Simulation summary

transfer of H from adsorbed Ir(Me-amd)(CO)2 to the surface, giving Ir(CH3NC(CH3)NCH2)(CO)2* and H*, on Ir(111) carrying 5.6 CO per nm², 1.61 nm² cell, Me-amd: N,N'-dimethylacetamidinate
functional: optB88-vdW//rev-vdW-DF2
remark: the same calculation in rev-vdW-DF2 missed its lab check on clean surfaces' barriers
activation barrier from the adsorbed reactant: 0.93 eV